Calculated properties

1. C [Fd-3m], in shear on (111) along [11-2], other stresses relaxed: DFT-PBEsol (remark: not checked against measurements) engineering shear strain γ_m corresponding to the stress maximum 33.2 %